Simulation summary

| Crystal | Symmetry | System | measured | Method | Remark | Electron effective mass [mₑ] |
|---|---|---|---|---|---|---|
| high tridymite (SiO2) | - | -3% (11-20) biaxial strain | SiO2 (amorphous): electron mass 0.5 m_e (film, tunnelling effective mass, thermally grown thin oxide, Fowler-Nordheim tunnelling) | PBE | - | 0.59 |
| Ca2ZrPtO6 | C2/m | - | - | PBEsol | doubtful | 1.14 |
| ordered Mg0.4Cd0.2Zn0.4O | R3m | - | - | PBEsol | - | 0.19 |
| GaAl2N3 | Pm | +1% uniaxial strain along [010], other dimensions held | - | PBE | - | 0.26 |